[r2SCAN] hexagonal bismuth(III) phosphate (P3₁21): net magnetic moment μ = 0.0 Bohr magnetons per atom
[HSEsol] BeB2S4 (Pc): net magnetic moment μ = 0.0 Bohr magnetons per atom
[r2SCAN] orthorhombic CdPd₂F₆ (P2₁2₁2): net magnetic moment μ = 0.0 Bohr magnetons per atom
[HSE06] orthorhombic Al₂Se₃ (aluminium selenide) (Cmc2₁): net magnetic moment μ = 0.0 Bohr magnetons per atom
[r2SCAN] orthorhombic RbTe (Pbam): net magnetic moment μ = 0.0 Bohr magnetons per atom
[r2SCAN] cubic HoOsGa₃ (Pm3̄m) (remark: 4f moments left out): net magnetic moment μ = 0.0 Bohr magnetons per atom
[r2SCAN] rhombohedral Co₅Mo₇N₁₂ (R3̄) (remark: the magnetic order is undecided): net magnetic moment μ = 0.1 Bohr magnetons per atom
[r2SCAN] tetragonal Sr₂Sb₂Te (I4/mmm): net magnetic moment μ = 0.0 Bohr magnetons per atom